Simulation summary

Within HISS, Ca2SF2 (11-20) (P-3m1) (9.7 Å thick) is found to have an E_vac − E_CBM of 1.20 eV. A neutral antimony antisite on the copper site in CuZr5Sb3 (P6_3/mcm) (supercell size: 36 atoms, reference: pure elements) was studied in r2SCAN, where its formation enthalpy equals -0.56 eV. A neutral Au vacancy (next to 4 Au, 6 Mn and 2 Pd) in Mn2PdAu3 (Cmmm) (36-atom cell, from the pure elements) was studied in PBEsol, where its formation enthalpy equals 1.45 eV. Within r2SCAN+SOC, a neutral copper self-interstitial in CuPt7Ca2P3 (I-4m2) (supercell size: 26 atoms, reference: pure elements) (remark: doubtful: it includes the strain energy of another functional's geometry) is found to have a formation enthalpy of 0.62 eV. Within r2SCAN+rVV10, substitutional iron on the platinum site (next to 3 S and 3 Se) in Pt2SSe3 (P3m1) (1/8 substitution) is found to have a cell parameter a of 3.680 Å, a lattice parameter c of 10.18 Å, an average of the 6 shortest interatomic distances from the doping site of 2.384 Å and a lattice volume change on a per-atom basis of -3.569 %. Substitutional chromium on the vanadium site in GaAgV (P4/nmm) (1/8 substitution) was studied in PET-OMat-S (machine-learned potential), where its energy of substitution equals 0.28 eV. Within PBEsol, a neutral vacancy on the fluorine sublattice in CrRb2F6 (Fm-3m) (supercell size: 36 atoms, reference: pure elements) is found to have a formation enthalpy of 3.15 eV. Within r2SCAN+D3(BJ)-ATM, Al5AuPtSr (100) (Imm2) (4.1 Å thick) (remark: doubtful) is found to have an average DOS within approximately ±0.2 eV of the Fermi level of 0.668 states/eV per atom. Substitutional arsenic on the selenium site (site 2 of 2) in W3Se2Te4 (P3m1) (1/8 substitution) was studied in DD-RSH-CAM, where its theoretical ε(lowest unoccupied) − ε(highest occupied) equals 0.000 eV. A neutral hydrogen interstitial in Nb4Ba3O12 (Im-3m) (supercell size: 38 atoms, reference: pure elements) was studied in PBEsol (remark: doubtful), where its formation enthalpy equals 0.75 eV. Substitutional chromium on the vanadium site in VMoSe2Te2 (P3m1) (1/4 substitution) was studied in r2SCAN+rVV10, where its cell parameter a equals 3.461 Å, its lattice parameter c equals 13.45 Å, its average of the 6 shortest interatomic distances from the doping site equals 2.586 Å and its lattice volume change on a per-atom basis equals 0.386 %. Within BEEF-vdW, the (110) surface of In4HgTe3 (P2/c) (11.1 Å film) (remark: doubtful: it includes the strain energy of another functional's geometry) is found to have a surface energy of 0.26 J/m^2.